Computed values

binary-encounter-Bethe (BEB) theory on G0W0 levels//ωB97X-D3(BJ) gives gaseous MnOCl (name: chlorooxomanganese) (remark: not checked against measurements; spin-contaminated) an electron collisional ionisation rate coefficient in a Maxwellian plasma with kT_e = 2 eV of 1.5e-16 m³/s, an electron collisional ionisation rate coefficient in a Maxwellian plasma with kT_e = 3 eV of 1.5e-15 m³/s, an electron collisional ionisation rate coefficient in a Maxwellian plasma with kT_e = 5 eV of 1e-14 m³/s and an electron collisional ionisation rate coefficient in a Maxwellian plasma with kT_e = 10 eV of 5.6e-14 m³/s.

binary-encounter-Bethe (BEB) theory on G0W0 levels//ωB97X-D3(BJ) gives gaseous MnMe(CO) (name: carbonyl(methyl)manganese) (remark: not checked against measurements; a structure keeps a stray imaginary mode) an electron collisional ionisation rate coefficient in a Maxwellian plasma with kT_e = 2 eV of 5.3e-16 m³/s, an electron collisional ionisation rate coefficient in a Maxwellian plasma with kT_e = 3 eV of 3.1e-15 m³/s, an electron collisional ionisation rate coefficient in a Maxwellian plasma with kT_e = 5 eV of 1.7e-14 m³/s and an electron collisional ionisation rate coefficient in a Maxwellian plasma with kT_e = 10 eV of 7.7e-14 m³/s.

binary-encounter-Bethe (BEB) theory on G0W0 levels//ωB97X-D3(BJ) gives gaseous La(OH)(OiPr)2 (name: hydroxodiisopropoxolanthanum) (remark: not checked against measurements) an electron collisional ionisation rate coefficient in a Maxwellian plasma with kT_e = 2 eV of 8.1e-16 m³/s, an electron collisional ionisation rate coefficient in a Maxwellian plasma with kT_e = 3 eV of 6.4e-15 m³/s, an electron collisional ionisation rate coefficient in a Maxwellian plasma with kT_e = 5 eV of 4e-14 m³/s and an electron collisional ionisation rate coefficient in a Maxwellian plasma with kT_e = 10 eV of 2.1e-13 m³/s.

binary-encounter-Bethe (BEB) theory on Hartree-Fock orbitals with an ωB97M-V threshold predicts that gaseous Mo(C6H6)(CO)2 (name: (benzene)dicarbonylmolybdenum) (remark: not checked against measurements) has an electron collisional ionisation rate coefficient in a Maxwellian plasma with kT_e = 2 eV of 2e-15 m³/s.

binary-encounter-Bethe (BEB) theory on G0W0 levels//ωB97X-D3(BJ) predicts that gaseous SiH3(SMe) (name: (methanethiolato)silane) (remark: not checked against measurements) has an electron collisional ionisation rate coefficient in a Maxwellian plasma with kT_e = 2 eV of 3.6e-16 m³/s, an electron collisional ionisation rate coefficient in a Maxwellian plasma with kT_e = 3 eV of 2.9e-15 m³/s, an electron collisional ionisation rate coefficient in a Maxwellian plasma with kT_e = 5 eV of 1.8e-14 m³/s and an electron collisional ionisation rate coefficient in a Maxwellian plasma with kT_e = 10 eV of 9e-14 m³/s.

binary-encounter-Bethe (BEB) theory on Hartree-Fock orbitals with an ωB97M-V threshold gives gaseous MgCp(iPr) (name: (cyclopentadienyl)(isopropyl)magnesium) (remark: not checked against measurements) an electron collisional ionisation rate coefficient in a Maxwellian plasma with kT_e = 2 eV of 1.1e-15 m³/s, an electron collisional ionisation rate coefficient in a Maxwellian plasma with kT_e = 3 eV of 6.7e-15 m³/s, an electron collisional ionisation rate coefficient in a Maxwellian plasma with kT_e = 5 eV of 3.6e-14 m³/s and an electron collisional ionisation rate coefficient in a Maxwellian plasma with kT_e = 10 eV of 1.7e-13 m³/s.

binary-encounter-Bethe (BEB) theory on Hartree-Fock orbitals with an ωB97M-V threshold gives gaseous BCl2(NiPr2) (name: dichloro(diisopropylamino)borane) (remark: not checked against measurements) an electron collisional ionisation rate coefficient in a Maxwellian plasma with kT_e = 2 eV of 3.8e-16 m³/s, an electron collisional ionisation rate coefficient in a Maxwellian plasma with kT_e = 3 eV of 3.5e-15 m³/s, an electron collisional ionisation rate coefficient in a Maxwellian plasma with kT_e = 5 eV of 2.7e-14 m³/s and an electron collisional ionisation rate coefficient in a Maxwellian plasma with kT_e = 10 eV of 1.6e-13 m³/s.

binary-encounter-Bethe (BEB) theory on G0W0 levels//ωB97X-D3(BJ) gives gaseous Ta(NtBu)(NMe2)3 (name: (tert-butylimido)tris(dimethylamido)tantalum) (remark: not checked against measurements) an electron collisional ionisation rate coefficient in a Maxwellian plasma with kT_e = 2 eV of 1.9e-15 m³/s, an electron collisional ionisation rate coefficient in a Maxwellian plasma with kT_e = 3 eV of 1.3e-14 m³/s, an electron collisional ionisation rate coefficient in a Maxwellian plasma with kT_e = 5 eV of 7.1e-14 m³/s and an electron collisional ionisation rate coefficient in a Maxwellian plasma with kT_e = 10 eV of 3.4e-13 m³/s.

binary-encounter-Bethe (BEB) theory on G0W0 levels//ωB97X-D3(BJ) gives gaseous AlF3(NHMe2) (name: (dimethylamine)trifluoroaluminium) (remark: not checked against measurements) an electron collisional ionisation rate coefficient in a Maxwellian plasma with kT_e = 2 eV of 6.2e-17 m³/s, an electron collisional ionisation rate coefficient in a Maxwellian plasma with kT_e = 3 eV of 9.1e-16 m³/s, an electron collisional ionisation rate coefficient in a Maxwellian plasma with kT_e = 5 eV of 9.3e-15 m³/s and an electron collisional ionisation rate coefficient in a Maxwellian plasma with kT_e = 10 eV of 6.7e-14 m³/s.

binary-encounter-Bethe (BEB) theory on G0W0 levels//ωB97X-D3(BJ) predicts that gaseous iPrCp (name: isopropylcyclopentadienyl radical) (remark: not checked against measurements) has an electron collisional ionisation rate coefficient in a Maxwellian plasma with kT_e = 2 eV of 7.6e-16 m³/s, an electron collisional ionisation rate coefficient in a Maxwellian plasma with kT_e = 3 eV of 5.1e-15 m³/s, an electron collisional ionisation rate coefficient in a Maxwellian plasma with kT_e = 5 eV of 3e-14 m³/s and an electron collisional ionisation rate coefficient in a Maxwellian plasma with kT_e = 10 eV of 1.5e-13 m³/s.

binary-encounter-Bethe (BEB) theory on G0W0 levels//ωB97X-D3(BJ) gives gaseous MoF2Cl2 (name: dichlorodifluoromolybdenum) (remark: not checked against measurements) an electron collisional ionisation rate coefficient in a Maxwellian plasma with kT_e = 2 eV of 2.1e-16 m³/s, an electron collisional ionisation rate coefficient in a Maxwellian plasma with kT_e = 3 eV of 2e-15 m³/s, an electron collisional ionisation rate coefficient in a Maxwellian plasma with kT_e = 5 eV of 1.5e-14 m³/s and an electron collisional ionisation rate coefficient in a Maxwellian plasma with kT_e = 10 eV of 8.3e-14 m³/s.

binary-encounter-Bethe (BEB) theory on G0W0 levels//ωB97X-D3(BJ) gives gaseous Ni(dmae)2 (name: bis(2-dimethylaminoethoxo)nickel) (remark: not checked against measurements) an electron collisional ionisation rate coefficient in a Maxwellian plasma with kT_e = 2 eV of 1.3e-15 m³/s, an electron collisional ionisation rate coefficient in a Maxwellian plasma with kT_e = 3 eV of 8.5e-15 m³/s, an electron collisional ionisation rate coefficient in a Maxwellian plasma with kT_e = 5 eV of 4.9e-14 m³/s and an electron collisional ionisation rate coefficient in a Maxwellian plasma with kT_e = 10 eV of 2.5e-13 m³/s.